Computed values

Q: What does PET-OMat-S (machine-learned potential) give for FeCo6Pt7 (C2/m) (remark: without LO-TO splitting)?
A: The highest Γ-point phonon frequency is 236 cm^-1.

Q: What does PET-OMAD-S (machine-learned potential) give for Ni3AgIn4 (P4/mmm) (ordered, space group P4/mmm, 33% unlike pairs)?
A: The cell volume per atom is 16.0 Å³ per atom.

Q: What does SevenNet-l3i5 (machine-learned potential) give for Lu3As2Se (P-3m1)?
A: The formation energy from the elements is -1.58 eV per atom.

Q: What does hybrid DFT (HSE06) give for Cu2PtNiAl4 (Pmmm) (remark: doubtful: it includes the strain energy of another functional's geometry)?
A: The total energy with respect to the P4/mmm-ordered phase is 11.10 meV per atom.

Q: What does GLLB-SC give for Na4Y2ScInS8 (C2/m) (+2% isotropic strain within the (100) plane)?
A: The calculated band gap is 2.66 eV.

Task: estimate the PBE0 result for Ca2SnI6 (R-3m).
Answer: calculated band gap 3.37 eV

Task: estimate the DFT (LDA) result for C31H19N3 (Cc) (3 GPa).
Answer: directional harmonic mean hole mass ⟨1/m_h*⟩⁻¹ 2.383 m_0

Q: What does DFT-PBEsol give for LuPd4 (I4/m)?
A: The mean density of states in a window of roughly ±0.2 eV centred on E_F is 0.426 states/eV per atom, the shear modulus (VRH average) is 53.03 GPa, the E_Hill is 143.3 GPa, the C11 is 231.6 GPa, the C12 is 118.0 GPa and the C13 is 134.8 GPa.